DFT results

| formula | symmetry | system | functional | remark | result |
|---|---|---|---|---|---|
| MgZnO2 | #26 | Sb-on-Zn substitution (SbZn), ordered alloy, chemical potentials referenced to the elemental phases | r2SCAN with HSE06 band edges | not checked against measurements | formation energy with the Fermi level at midgap 2.00 eV; preferred defect charge q with the electron chemical potential at mid-gap 1 e |
| Ga7AlAs8 | #216 | Cd-on-Al substitution (CdAl), ordered alloy, chemical potentials referenced to the elemental phases | r2SCAN with HSE06 band edges | not checked against measurements | formation energy with the Fermi level at midgap 1.24 eV; preferred defect charge q with the electron chemical potential at mid-gap -1 e |
| Mg3CdTe4 | #215 | Ga-on-Mg substitution (GaMg), ordered alloy, chemical potentials referenced to the elemental phases | hybrid DFT (HSE06) | not checked against measurements | formation energy with the Fermi level at midgap 1.45 eV; preferred defect charge q with the electron chemical potential at mid-gap 1 e; E_f(q = +1, E_F = E_VBM) 0.07 eV; E_f(q = 0, E_F = E_VBM) 2.21 eV; E_f(q = -1, E_F = E_VBM) 4.37 eV |
| tellurobismuthite (Bi2Te3) | - | Pd interstitial (Pd_i), each chemical potential set to the energy per atom of the pure element | rev-vdW-DF2 with HSE06 band edges | a lower state may be missing; not checked against measurements | formation energy with the Fermi level at midgap 0.21 eV; preferred defect charge q with the electron chemical potential at mid-gap 0.00 e |